Ru(0001) with a terrace Br coverage of 1.0 nm⁻², etch step *RuBr + *Br → RuBr2(g) (the Ru is an adatom, and takes Br from the terrace), cell area 1.01 nm² by RPBE//r2SCAN+rVV10 (remark: not checked against measurements; its electronic state is in doubt) -> energy change of the surface reaction up to the adsorbed products, without desorption -0.14 eV
elementary step CC(O)O* + * → CO₂* + C* on Mo(321) by r2SCAN+rVV10//rev-vdW-DF2 (remark: not checked against measurements) -> ΔrE for separately adsorbed species 0.02 eV